[r2SCAN] Al2GaScN4 (space group P3m1), -1% uniaxial strain along [0001]: strain energy = 1.020 meV per atom, tension-positive uniaxial stress = -2.581 GPa
[PBEsol] ZnS (space group R3m), +4.5% biaxial strain in the (0001) plane: strain energy = 35.55 meV per atom, half-trace of the in-plane stress tensor (compression negative) = 6.182 GPa
[LDA] CdAs2 (space group I4122), -0.8% uniaxial strain along [001]: strain energy = 0.331 meV per atom, tension-positive uniaxial stress = -0.518 GPa
[GFN1-xTB (tight binding)] fluorite-type CoSi2 (space group Fm-3m), +6.75% shear strain between [110] and [001]: strain energy = 10.86 meV per atom, σ_shear = 3.717 GPa
[rigid-ion Morse (force field)] delafossite CuScO2 (space group R-3m), -3.6% uniaxial strain along [0001], other dimensions held: strain energy = 29.71 meV per atom, tension-positive uniaxial stress = -21.85 GPa
[rVV10] ThK2Br6 (space group P-31m), +2% uniaxial strain along [11-20]: strain energy = 0.586 meV per atom, tension-positive uniaxial stress = 0.251 GPa
[vdW-DF] thortveitite-type In2Ge2O7 (space group C2/m), +1.5% biaxial strain in the (001) plane, other dimensions held: strain energy = 4.771 meV per atom, half-trace of the in-plane stress tensor (compression negative) = 3.516 GPa
[PBEsol] Al3GaN4 (space group R-3m), -2% biaxial strain in the (0001) plane: strain energy = 15.52 meV per atom, half-trace of the in-plane stress tensor (compression negative) = -14.97 GPa